Calculated properties

YGaAlN<sub>3</sub> [Cm, #8], Cm ordered phase, 29% dissimilar pairs; r²SCAN (remark: doubtful: it includes the strain energy of another functional's geometry); E − E(Cm order, 57% unlike pairs) -0.046 meV atom⁻¹